According to HSE06, CaTa2O4 in Pnnm has a formation energy of -2.7 eV/atom.
According to r2SCAN, FeNi<sub>2</sub> in I4<sub>1</sub>/amd has a formation energy of -0.1 eV/atom.
At the r²SCAN+rVV10 level, Ba<sub>2</sub>InSbSe<sub>5</sub> in Cmc2<sub>1</sub> shows a formation energy of -1.4 eV/atom.
At the r2SCAN level, Li4SiB2 in P-6m2 shows a formation energy of -0.1 eV/atom.
At the r2SCAN level, MgHfB<sub>4</sub> in P6/mmm shows a formation energy of -0.6 eV/atom.
According to r2SCAN, YWB<sub>4</sub> in P6/mmm has a formation energy of -0.5 eV/atom.
According to HSE06, ZrSnO4 in P2/c has a formation energy of -2.6 eV/atom.
At the r2SCAN level, Sc<sub>3</sub>Ru<sub>4</sub>Sn in P4/mmm shows a formation energy of -0.5 eV/atom.
According to HSE06, Cu2GeO3 in C2/c has a formation energy of -1.0 eV/atom.
According to r2SCAN, TaMo<sub>8</sub>Fe in P4mm has a formation energy of 0.0 eV/atom.
Experimentally, Ni3Sn (P63/mmc) has a formation enthalpy of -97.3 kJ/mol (298 K). According to r2SCAN, Ni<sub>3</sub>Sn in Fm-3m has a formation energy of -0.1 eV/atom.
At the r²SCAN+rVV10 level, AuAlTe<sub>2</sub> in I-42d shows a formation energy of -0.3 eV/atom.
At the r2SCAN level, CaLaO2 in I41/amd shows a formation energy of -3.0 eV/atom.
At the HSE06 level, Na<sub>3</sub>In<sub>2</sub>Hf<sub>4</sub>N<sub>8</sub>F in P3m1 shows a formation energy of -1.3 eV/atom.
According to r²SCAN+rVV10, Heusler Fe<sub>2</sub>TiSn in Fm-3m has a formation energy of -0.1 eV/atom.
At the r2SCAN level, Rb3KBi4O12 in P4/mmm shows a formation energy of -1.2 eV/atom.